DFT results

diffusion of the Co self-interstitial along the coincidence interface of Si-terminated CoSi2(111) with β-Si3N4(0001), matched at 4:1 surface cells, rotated by 0°, Si3N4 strained by -1.2% and -1.2% by PBEsol (remark: the same calculation in r2SCAN missed its lab check; an idealized interface; not relaxed in its magnetic state) → energy barrier to migration along [1̄01] 2.45 eV, energy barrier to migration along [12̄1] 2.45 eV, excess migration barrier over bulk for the easiest direction -0.14 eV, migration barrier in the easiest direction minus the bulk's, plus the segregation energy 0.03 eV
H at the Σ11 (113)[1-10] symmetric tilt grain boundary in fcc Rh, interstitial, 8.35 solute atoms per nm² by r²SCAN + Landauer transport (remark: this method missed its lab check on pure metals' clean boundaries) → ΔRA relative to the clean boundary 0.039 fΩ m², specific resistance 0.233 fΩ m², R̄ 35.5 %, area-normalized Landauer conductance 1.523 ×10¹⁵ S/m²
dissociative electron capture by gaseous CH₂CHO to give CHCHO + H⁻, parent molecule: vinoxy radical by ωB97M-V//ωB97X-D3(BJ) (remark: not checked against measurements; a species has a lower, rearranged form) → E_th (thermochemical, 0 K) 3.94 eV
Ru(EtCp)2 adsorbed on Ru(0001) precovered with 5.0 O per nm², 1.59 nm² cell by rev-vdW-DF2 → q_ads (Bader) 0.17 e, change in surface work function after adsorption -1.42 eV, top harmonic vibrational frequency of the adsorbed species 3157 1/cm
a-SiO₂ (4.1 OH/nm²), reaction MoF6 → MoF5* + F* at a full inhibitor layer of acetic acid (bound by AcOH + OH* → C2H3O2* + H2O; 3.4 per nm²), less one molecule per cell,, 1.45 nm² cell, gas at 10 Pa by transition-state theory on HSE06-D3(BJ)//r²SCAN+rVV10 (remark: not checked against measurements; an unconfirmed saddle; one patch of a glass that a learned potential made; the product can fall back, so it assumes a further step that takes 1 s; the slab has a lower form; with estimated vibrations) → log10(r_net / s⁻¹) per site at 250 °C, competing reactions neglected -12.6, log10(r_net / s⁻¹) per site at 400 °C, competing reactions neglected -12.7, log10(r_net / s⁻¹) per site at 550 °C, competing reactions neglected -12.8
gaseous (dimethylamino)trimethylsilane (SiMe3(NMe2)), C atom (bonded to 3 H and N; one of 2 alike), isolated molecule by PBEsol ΔSCF on r²SCAN+rVV10 geometries → carbon 1s ionisation energy referred to the vacuum level and calibrated against one measured line 291.14 eV, C 1s binding energy shift relative to C bonded to 4 H in gas-phase CH₄ 0.30 eV
rutile-type TiO₂ with 1 Al on the Ti sublattice and 1 F on the O sublattice per 8-formula-unit cell, lowest arrangement found, (110) film clamped to the lattice of RuO2, space group Cm, the ideal rutile cell's axes a ≤ b, single domain at 0 K and fixed strain by r²SCAN+rVV10 with PBEsol's Born charges and ε∞ (remark: this method missed its lab check; seems to include a switch that may be irreversible; the cell is polar, so this may be a frozen ferroelectric's response; undoped rutile TiO2 comes out much too soft) → out-of-plane ε_r between E = −1 and +1 MV/cm 151, out-of-plane induced polarization at 1 MV/cm (stiffer sense) 9.49 μC/cm², volumetric energy storage density (ESD) at 1 MV/cm across the film thickness in the stiffer bias polarity 4.41 J/cm³
beta-Si₃N₄ in No. 176, Al_Si center, charge 0, spin 1/2, about Cs symmetry, nucleus: Si with 4 N at 1.69 to 1.76 Å, 3.45 Å from the atom with the most spin, mean of 2 alike by r²SCAN on HSE06 geometries → Voronoi spin population of the atom 0.000 electrons
In-Ga-Zn oxide (amorphous, 3:2:1 metal atomic ratio), O atom (neighbours In at 2.07 Å (which has 4 O), In at 2.11 Å (5 O), In at 2.26 Å (6 O); 2.43 Å from the defect) at interstitial H (charge 0; as H on metal; nearest metals Ga at 1.9 Å, In at 2.4 Å, In at 2.5 Å, In at 2.6 Å and Ga at 2.9 Å) by HSE06 on r²SCAN geometries (remark: a learned potential made the glass; this form is never the stable one in HSE06) → Fermi contact coupling A_iso of ¹⁷O -18.3 MHz, principal value of A(¹⁷O) with the smallest magnitude -6.3 MHz, ¹⁷O hyperfine principal value (intermediate in magnitude) -6.8 MHz, ¹⁷O hyperfine principal value (largest in magnitude) -41.7 MHz
dissociative ionization of gaseous C₃F₆ by electron impact to give rearranged CF₃CCF₂⁺, neutral F and 2 outgoing electrons, parent molecule: hexafluoropropene by CCSD(T)//ωB97X-D3(BJ) → E_th (thermochemical, 0 K) 12.96 eV
5-layer stack of BN in Ab Bc Ca Ab Ca stacking, sites lettered from the bottom, anions in capitals by optB86b-vdW (remark: not checked against measurements) → change in average atomic-site electrostatic potential from layer 1 to layer 2 (numbered from the bottom up) 163.2 mV, change in average atomic-site electrostatic potential from layer 2 to layer 3 (numbered from the bottom up) 147.2 mV, change in average atomic-site electrostatic potential from layer 3 to layer 4 (numbered from the bottom up) 138.6 mV, change in average atomic-site electrostatic potential from layer 4 to layer 5 (numbered from the bottom up) -156.9 mV
the aqueous oxidation of the Si-Si bond of Si(OH)2-Si on an edge of a ten-atom cage cut from silicon and capped with H, as on a (100) face (a cluster model of silicon) by H2O2, 3 further explicit waters, etchant at 1 mol/L, an alternative to the lowest path found, multistep oxidation by ωB97M-V/SMD//B3LYP-D4 (remark: this method missed its lab check) → Δ‡G at 25 °C (greatest increase from the reactants or any preceding local minimum) 86.9 kJ/mol
a free-standing (111) film of 5 cation layers cut from cubic P-43m HfO2, at -3% biaxial strain, bare, held to its symmetry by r²SCAN+rVV10 (remark: not checked against measurements; keeps its phase only while its symmetry is held) → mean bond distance from O to its 3 nearest-neighbor cations at the surface the polarization points away from 2.17 Å, average net Bader charge of O with 3 cation neighbors at the P− surface -1.34 e, mean bond distance from O to its 4 nearest-neighbor cations at the surface the polarization points away from 2.17 Å, average net Bader charge of O with 4 cation neighbors at the P− surface -1.34 e
RhSi in Pnma, (101) top surface, current along [010], single crystal with fully diffuse surfaces by r²SCAN + a Boltzmann size-effect model (remark: not checked against measurements; its bulk resistivity comes from a calculation that missed its lab check) → resistivity at 295 K for a film thickness of 5 nm 31.2 micro-ohm cm, resistivity at 295 K for a film thickness of 10 nm 27.3 micro-ohm cm, resistivity at 295 K for a film thickness of 20 nm 25.4 micro-ohm cm
amorphous InGaZnO₄ quenched at 3 K/ps, O atom (bonded to 2 In and 1 Ga; 3.35 Å from the defect) at interstitial H (charge +1; as a hydroxyl; nearest metals Ga at 2.3 Å, Zn at 2.4 Å, Zn at 2.5 Å, Ga at 2.6 Å and Zn at 3.2 Å) by LAK on r²SCAN geometries (remark: such values missed their lab check; a learned potential made the glass) → oxygen-17 quadrupolar coupling C_Q 5.36 MHz
gaseous [Mg(SiH3)2]2 by PBE0-D3(BJ) → min. d(Mg-Si) (central atom–ligand) 2.568 Å, longest Mg-Si bond length, centre to ligand 2.773 Å, q(Mg) of the central atom, IAO 1.30 e, Q_Bader of the central Mg 1.51 e, central atom–central atom distance 4.208 Å
F at an interstitial site in amorphous In-Ga-Zn oxide (In:Ga:Zn = 3:1:2 at. ratio), at a site where it rests at charge -1 as a fluoride ion, with F bonded to Zn at 2.06 Å, In at 2.11 Å, Fermi level at the conduction band minimum, against ½F2 by HSE06 (remark: a learned potential made the glass; not checked against measurements; one site in one model; includes a lasting rearrangement of the glass) → formation energy in charge state -1 -2.69 eV
CCHCHCHCO on Co(0001) by r²SCAN+rVV10//rev-vdW-DF2 (remark: the same calculation in rev-vdW-DF2 missed its lab check; its magnetic state may differ from rev-vdW-DF2's) → formation energy (gas-phase references: CH₄, H₂O, H₂) 6.68 eV
Si-I, Au_Si–In_Si pair, net spin 2 μB at charge 0 and 1 μB at charge -1 by r2SCAN (remark: the spin is unsure) → total mass-weighted distortion ΔQ (0/-1) 2.21 amu^½ Å, largest shift in atomic position between the relaxed 0 and -1 charge states 0.12 Å
a-GaZnO (Ga:Zn = 1:5), Ga atom (bonded to 4 O; 3.97 Å from the defect) at interstitial H (charge +1; as a hydroxyl; nearest metals Zn at 2.4 Å, Zn at 2.5 Å, Zn at 2.5 Å, Zn at 2.6 Å and Zn at 2.6 Å) by HSE06 on r²SCAN geometries (remark: such values missed their lab check; a learned potential made the glass) → nuclear quadrupole coupling constant C_Q of ⁷¹Ga -12.7 MHz
C in No. 227, O_C–V_C pair, charge -2, spin 1, about Cs symmetry, nucleus: C with 4 C at 1.54 to 1.55 Å, 4.42 Å from the atom with the most spin, mean of 2 alike by r²SCAN on HSE06 geometries (remark: in a test radical the isotropic part was over 25% off the all-electron value) → ¹³C Fermi contact term a 15.0 MHz, ¹³C anisotropic hyperfine parameter b (A∥ = a + 2b) 1.77 MHz
the gas-phase dissociation RhCp(N2)⁺ → RhCp + N2⁺ by ωB97M-V//ωB97X-D3(BJ) (remark: not checked against measurements) → energy of dissociation at 0 K 10.18 eV
amorphous In₂O₃ (a-In₂O₃), 10 O atoms (those within 4 Å of the defect) at an O vacancy (charge +2; the missing O was bonded to 4 In; nearest metals In at 2.3 Å, In at 2.5 Å, In at 2.5 Å, In at 2.6 Å and In at 3.1 Å) by r2SCAN (remark: not checked against measurements; a learned potential made the glass; without the cell's charged background, about 0.2 eV higher per unit of positive charge) → average initial-state O 1s core-level binding energy shift relative to the same atoms in the defect-free structure 0.37 eV
a-InZnO (In:Zn = 1:1), O vacancy (charge +1; the missing O was bonded to 1 In and 2 Zn; nearest metals Zn at 1.7 Å, Zn at 1.9 Å, In at 2.1 Å, Zn at 3.4 Å and Zn at 3.5 Å) by HSE06 (remark: not checked against measurements; a learned potential made the glass) → relative energy referenced to the average of the two adjacent charge states (if positive, not stable at any Fermi level) 0.52 eV
elementary step SiClI₃* → SiClI₂* + I* on the Si-terminated (210) surface of TiSi (cell with b < c < a) by harmonic transition-state theory on rev-vdW-DF2 (remark: this method missed its lab check on barriers; it probably has a faster way to split) → log10 of the backward rate constant in site⁻¹ s⁻¹ at 300 °C and unit coverages 4.0, log10 of the reaction probability per incident gas molecule at 300 °C 0.0
c-BP, Co_B center, charge +1, 1 unpaired electron by HSE06 (remark: rough, as its spin state depends on the k-points) → on-site force constant of Co along the softest direction 17.9 eV/Å², intermediate principal value of the onsite force-constant tensor Φ_ii of the cobalt atom 17.9 eV/Å², on-site force constant of Co along the stiffest direction 22.8 eV/Å²
gas-phase reaction CH2CHCHCO → CH2CHCH + CO by a collision-limit estimate on CCSD(T)//PBE0-D3(BJ) with Lindemann falloff (remark: not checked against measurements; a large T1 diagnostic; a species has a lower, rearranged form; the products need a change of spin) → log10 of the upper limit to the rate constant in s⁻¹ at 300 °C in 100 Pa of N₂ -6.7
HCl/Ni(111), clean surface, coverage 1.20 per nm², intact by r²SCAN+rVV10 (remark: this method missed its lab check; at best metastable, as a reacted form is lower in r2SCAN+rVV10) → adsorption energy (negative if bound) -0.32 eV
clean (111) surface of iridium, C atom (bonded to 3 C and Ru; one of 2 alike) of intact adsorbed Ru(EtCp)2, coverage 0.98 per nm² by RPBE ΔSCF on r²SCAN+rVV10 geometries (remark: its lab check passed, but had no case like this; partly dissociated, with a bond stretched by over 18%; at best metastable, as a reacted form is lower; the hole is probably overscreened in this small cell; a charge-transfer final state, so the main line may lie higher) → C 1s core-electron binding energy (CEBE) from E_F on a scale anchored to one measured line 285.34 eV
clean Si(001)-2×1, reaction PH3(g) → PH2* + H* (dissociative adsorption) at neighbouring atoms of two dimers in one row (bare Ge and bare Ge), 2.36 nm² cell by r²SCAN+rVV10 (remark: the adsorbed state is at another site) → ΔZPE‡ (transition state minus adsorbed state) -0.12 eV, zero-point energy correction to the adsorption energy before reaction 0.09 eV
CH₃C(CH₂)N(ads) on nitrogen-terminated ε-TaN(101̄1) by optB88-vdW//rev-vdW-DF2 (remark: the same calculation in rev-vdW-DF2 missed its lab check) → formation energy (gas-phase references: CH₄, NH₃, H₂) 0.48 eV
3C-SiC in No. 216, Zn_C center, charge +1, 3 unpaired electrons, no free-carrier scattering, 1e20 defects/cm³ by PBEsol (partly with r²SCAN force constants) + T-matrix and Boltzmann transport (remark: the same calculation in r2SCAN missed its lab check on dopants that give free carriers; the defect's scattering is probably a little low; leaves out scattering by the defect's spin or reorientation; may not be converged in the phonon mesh; from a small supercell, whose images affect the defect strongly) → LTC at 300 K with a 20 nm boundary MFP 28.2 W/m·K, LTC at 300 K with a 100 nm boundary MFP 59.5 W/m·K, LTC at 300 K with a 1000 nm boundary MFP 95.8 W/m·K